Computed values

With vdW-DF2, we obtain for GeSi2C3 (Cm, #8) (+1% biaxial strain in the (001) plane) an energy relative to the unstrained cell of 2.860 meV/atom and a mean in-plane stress, positive in tension of 3.817 GPa.
With DFT (r2SCAN), we obtain for Mg5S3Se2 (Cm, #8) (-1.2% biaxial strain in the (001) plane) an energy relative to the unstrained cell of 1.507 meV/atom and a mean in-plane stress, positive in tension of -0.842 GPa.
With PET-MAD-S 1.6 (machine-learned potential), we obtain for VP (P-6m2) an energy relative to the NiAs type structure of 2.00 meV/atom.
Calculations on silver tungsten sulfide (I-42m, #121) (+2% uniaxial strain along [100]) with r²SCAN+rVV10 yield a volume of 24.1 Å³/atom.
With DFT-PBEsol, we obtain for Li6S2Se (I4/mmm, #139) (-0.75% biaxial strain in the (001) plane) a static dielectric constant of 7.5.
With optB88-vdW, we obtain for MgLi2SiSe3S (P1, #1) (on the lattice of Li2MgGeSe3S) a calculated band gap of 2.75 eV.
With mBJ, we obtain for SnSi7C8 (F-43m, #216) a hole mass (harmonic mean over directions) of 0.566 m_e.
Calculations on PdCsO6Cl (P312, #149) with MACE-MPA-0+D3(BJ) (machine-learned potential) yield a bulk modulus of 49 GPa.
Calculations on AlIr2Mo (P4/mmm, #123) (on the lattice of MoNi2Al) with DFT-PBEsol yield a lowest optical phonon at the zone centre (negative if imaginary) of 144.0 cm⁻¹.
With rVV10, we obtain for VCl2 (C2/m) (+3% shear strain between [010] and [001]) a magnetic moment of 0.00 μB/atom.
Calculations on Hg4S3Se (R3m) with DFT (r2SCAN) yield a density of 7.546 g/cm³, a mean distance to the nearest neighbour of 2.577 Å, a lattice constant a of 4.234 Å, a lattice constant c of 41.56 Å and a mean distance from the Hg site to its 4 nearest neighbours of 2.595 Å.
Calculations on Fr3TeSe (P-6, #174) with DFT (r2SCAN) yield a volume of 51.4 Å³/atom.
With r²SCAN+D3(BJ), we obtain for GaClBr2 (P1, #1) (on the lattice of InClBr2) a lowest optical phonon at the zone centre (negative if imaginary) of 56.14 cm⁻¹.
Calculations on CsGeSbBr6 (P312, #149) with DFT (LDA) (remark: doubtful) yield a hole mass (harmonic mean over directions) of 5.072 m_e.
With DFT-PBEsol, we obtain for β-SrCN2 (R-3m) (remark: without LO-TO splitting) a highest zone-center phonon of 2045 cm-1.
With SevenNet-l3i5 (machine-learned potential), we obtain for ZnNiSc2 (Amm2, #38) a formation energy of -0.39 eV/atom.
Calculations on Ag2SrBaAs2 (P-3m1, #164) (on the lattice of BaSrAg2P2) with DFT-PBEsol yield a density of states within about 0.2 eV of the Fermi level of 0.114 states/eV per atom.
With DFT (r2SCAN), we obtain for Pb3SnIr2 (Pn-3m, #224) a highest zone-centre vibration of the computed cell of 135.1 cm⁻¹ and an energy of mixing from IrSn2 and IrPb2 in the Fm-3m structure of 25.90 meV/atom.
With DFT (r2SCAN), we obtain for SnZnCuRu (F-43m, #216) a density of states within about 0.2 eV of the Fermi level of 0.489 states/eV per atom and a mean Fermi velocity of 6.240 10⁵ m/s.
With GW (G0W0@HSE06), we obtain for MgBi2F8 (C2/m) a calculated smallest direct gap of 8.318 eV.
Calculations on Cr5Ti (C2/m, #12) with HSEsol yield a lowest optical phonon at the zone centre (negative if imaginary) of 204.0 cm⁻¹.
Calculations on ZnPb3STe3 (Amm2, #38) with PET-OMAD-S (machine-learned potential) yield a volume of 31.0 Å³/atom.
Calculations on Al3In2P5 (R3m, #160) with DFT-PBEsol (remark: doubtful) yield a mean lattice thermal conductivity at 300 K of 28.45 W/(m K), a lattice thermal conductivity along the c axis at 300 K of 15.59 W/(m K) and a mean lattice thermal conductivity at 300 K with a single isotope of each element of 28.52 W/(m K).
With SevenNet-l3i5 (machine-learned potential), we obtain for MgAuPd (I4mm, #107) a volume of 17.1 Å³/atom.